Calculations on BaSr2Hf3O9 (space group P4/mmm) with MACE-MPA-0+D3(BJ) (machine-learned potential) yield an atomic volume of 14.2 Å3/atom.
Calculations on BaSeI (space group Immm) with DFT (r2SCAN) yield an atomic volume of 41.6 Å3/atom.
With DFT (r2SCAN), we obtain for the Fe-Ga-Sn compound FeGaSn (space group F4̄3m) (remark: not the ground state; doubtful) an atomic volume of 17.2 Å3/atom.
With hybrid DFT (HSE06), we obtain for PbHg₄Te₃Se₂ (space group C2/m) an atomic volume of 27.3 Å3/atom.